When the gas-phase ion-pair formation e⁻ + LaCl3(OMe2) → LaCl3⁻ + Me2O⁺ + e⁻ is calculated with r²SCAN-D4//ωB97X-D3(BJ) (remark: not checked against measurements), the thermochemical threshold Eth(0 K) is 9.12 eV.

When the gas-phase dissociative electron attachment e⁻ + MoCl2(PMe3)2 → MoCl(PMe3)2⁻ + Cl is calculated with PBE0-D3(BJ)//ωB97X-D3(BJ) (remark: not checked against measurements; a ground state's spin is unsure), the thermochemical threshold Eth(0 K) is 4.17 eV.

When an O atom (bonded to 1 In, 1 Ga and 2 Zn; to 1 Ga and 2 Zn without the defect; 3.72 Å from the defect) at interstitial H (charge +1; as a hydroxyl; nearest metals Zn at 2.3 Å, Zn at 2.6 Å, Zn at 2.6 Å, In at 2.7 Å and In at 2.8 Å) in non-crystalline In–Ga–Zn oxide with [In]:[Ga]:[Zn] = 1:1:2 is calculated with LAK on r²SCAN geometries (remark: such values missed their lab check; a learned potential made the glass), the ¹⁷O quadrupolar coupling constant C_Q is -2.60 MHz.

We ran r2SCAN on (B, Y)-codoped w-AlN with B on 4.17% and Y on 4.17% of cation sites (stress-free, one quasi-random Al44B2Y2N48 cell, single domain) (remark: not checked against measurements) and found that its stiffness matrix element C11 is 381 GPa, its stiffness matrix element C12 is 138 GPa, its stiffness matrix element C13 is 113 GPa, its stiffness matrix element C33 is 365 GPa and its stiffness matrix element C44 is 114 GPa.

When Ru substituting for Sc at the Σ5 (210)[001] symmetric tilt grain boundary in L12 Al3Sc (one solute atom per 1.12 nm²) is calculated with RPBE (remark: not checked against measurements), the Rice-Wang strengthening energy per solute atom (positive = strengthening, negative = embrittling), solute in its most stable site on either fracture surface is -0.45 eV.

When Al(N(CH3)3) adsorbed on Al-terminated θ-CuAl2(001) is calculated with RPBE//rev-vdW-DF2 (remark: the same calculation in rev-vdW-DF2 missed its lab check), the E_form using solid Al and CH4, NH3 and H2 gases as references is 2.90 eV.

When an O atom (bonded to 1 In and 3 Zn; 3.42 Å from the defect) at an O vacancy holding one H (charge +1; as H on metal; the missing O was bonded to 2 Ga and 1 Zn; nearest metals Ga at 1.7 Å, Zn at 1.8 Å, Ga at 2.8 Å, Zn at 3.4 Å and Ga at 3.7 Å) in underdense amorphous InGaZnO4 of density 5.24 g/cm³ is calculated with HSE06 on r²SCAN geometries (remark: such values missed their lab check; a learned potential made the glass; the structure isn't a minimum in HSE06; includes a lasting rearrangement of the glass), the ¹⁷O quadrupolar coupling constant C_Q is 1.63 MHz.

When an I atom (bonded to 2 Ni and Al of the surface; one of 3 alike) of reacted SiI4 (split into Si (on Al and Ni) and 4 × I (on Al and Ni)) on bare NiAl(110) (coverage 1.08 per nm²) is calculated with r²SCAN ΔSCF on r²SCAN+rVV10 geometries (remark: its lab check passed, but had no case like this; other products may be lower), the I 3d5/2 BE (vs. EF, one-point calibration to experiment) is 619.92 eV.

When the reaction SiHF3* → SiHF2* + F* on Co/Si-terminated CoSi(100) is calculated with RPBE//rev-vdW-DF2 (remark: not checked against measurements), the ΔEr (each adsorbed species calculated separately) is 0.40 eV.

We ran r²SCAN+rVV10//rev-vdW-DF2 on NCCN(ads) → CCN(ads) + N(ads) on the Rh(111) surface (remark: not checked against measurements; the slab's lower magnetic state isn't used) and found that its ΔEr (each adsorbed species calculated separately) is -1.13 eV.

When the gas-phase dissociative ionization e⁻ + SiBr2I → SiBrI + Br⁺ + 2 e⁻ is calculated with PBE0-D3(BJ)//ωB97X-D3(BJ) (remark: not checked against measurements), the thermochemical threshold Eth(0 K) is 14.16 eV.

When the gas-phase reaction InH2(CF3) → InH2 + CF3 is calculated with PBE0-D3(BJ), the R(In-C_LG) in the reactant, LG = leaving group is 2.229 angstrom, the total bond order to the leaving ligand (Wiberg-Mayer analysis) is 0.76, the reciprocal of the compliance constant of the bond that breaks is 165 N/m, the net charge on the dissociating ligand in the undissociated reactant from Bader analysis is -0.52 e and the vertical electronic dissociation energy (unrelaxed fragments) is 286 kJ/mol.

We ran transition-state theory on HSE06-D3(BJ)//r²SCAN+rVV10 on the reaction 2 N (adatoms) → N2(g) (desorption of a group V dimer) at two adatoms in neighbouring hollows (bare N and bare N) on clean InN(0001) with N adatoms (not counting the cost of moving one adatom there from the 2×2 pattern, 1.30 nm² cell) (remark: not checked against measurements; a spin crossing wasn't calculated; its electronic state is in doubt) and found that its log10 of the rate coefficient for crossing the barrier, in s⁻¹, at 400 °C is -1.9, its log10 of the rate coefficient for crossing the barrier, in s⁻¹, at 550 °C is 1.0 and its log10 of the rate coefficient for crossing the barrier, in s⁻¹, at 700 °C is 3.0.

We ran RPBE//r²SCAN+rVV10 on the reaction La(HCOO)* + 2 F* → La vacancy + LaF2(HCOO)(g) at a top La atom (originally bonded to 9 F) on (0001) LaF3 surface (1.33 nm² cell) (remark: not checked against measurements) and found that its energy cost of releasing the etch product from the surface into the gas phase is 2.61 eV.

We ran ωB97M(2)//PBE0-D3(BJ) on the gas-phase reaction MoCp(allyl)(CO)2 + H2 → Mo(allyl)H(CO)2 + CpH (remark: not checked against measurements) and found that its reaction enthalpy ΔHr at T = 298 K is 315.9 kJ/mol.

We ran HISS + transition-state theory with r²SCAN prefactors on oxygen vacancy in amorphous indium–zinc oxide (In:Zn atomic ratio 2:1) (mean over samples) (remark: a learned potential made the glass; not checked against measurements) and found that its log10 of the effective defect diffusivity in cm²/s at 100 °C, Fermi level at the conduction band minimum, including trapping at charge 0 is -17.8, its log10 of the effective defect diffusivity in cm²/s at 200 °C, Fermi level at the conduction band minimum, including trapping at charge 0 is -14.2, its log10 of the effective defect diffusivity in cm²/s at 300 °C, Fermi level at the conduction band minimum, including trapping at charge 0 is -11.9 and its log10 of the effective defect diffusivity in cm²/s at 400 °C, Fermi level at the conduction band minimum, including trapping at charge 0 is -10.2.